DFT results

r2SCAN on HSE06 geometries predicts that an interstitial tantalum atom in beta-silicon nitride in P6₃/m (-2 charge state, S = 1/2, symmetry close to C1) (remark: a lower, rearranged state exists) has a net spin magnetization summed over all N sites of 0.18 electrons, a net spin magnetization summed over all Si sites of 0.06 electrons and a net spin magnetization summed over all Ta sites of 0.76 electrons.
r2SCAN on HSE06 geometries gives a missing nitrogen atom in sinoite (disilicon dinitride oxide) (+2 charge state, S = 1/2, symmetry close to C1) (remark: this charge is never the stable one) a net spin magnetization summed over all N sites of 0.25 electrons, a net spin magnetization summed over all O sites of 0.09 electrons and a net spin magnetization summed over all Si sites of 0.66 electrons.
hybrid DFT (HSE06) gives the antimony–nitrogen complex (Sb_Si–Nᵢ) in silicon (+1 charge state, S = 1/2, symmetry close to Cs) (remark: sensitive to the k-mesh) a net spin magnetization summed over all N sites of 0.02 electrons, a net spin magnetization summed over all Sb sites of 0.04 electrons and a net spin magnetization summed over all Si sites of 0.93 electrons.
PBEsol on HSE06 geometries gives a nitrogen-for-oxygen substitution in low quartz (silica) (0 charge state, S = 1/2, symmetry close to C1) a net spin magnetization summed over all N sites of 0.81 electrons, a net spin magnetization summed over all O sites of 0.17 electrons and a net spin magnetization summed over all Si sites of 0.02 electrons.
r2SCAN on HSE06 geometries predicts that the nitrogen–vacancy complex (N_O–v_O) in monoclinic zirconia in P2₁/c (charge state 0, total spin 1/2, O sites with CN = 4 (avg. O–Zr 2.21 Å) and CN = 3 (avg. 2.09 Å), point group ≈ C1) has a net spin magnetization summed over all N sites of 0.05 electrons, a net spin magnetization summed over all O sites of 0.26 electrons and a net spin magnetization summed over all Zr sites of 0.69 electrons.
r2SCAN on HSE06 geometries gives the nitrogen–vacancy complex (N_O–v_O) in zinc oxide (0 charge state, S = 1/2, symmetry close to Cs) (remark: this charge is never the stable one) a net spin magnetization summed over all N sites of 0.08 electrons, a net spin magnetization summed over all O sites of 0.33 electrons and a net spin magnetization summed over all Zn sites of 0.59 electrons.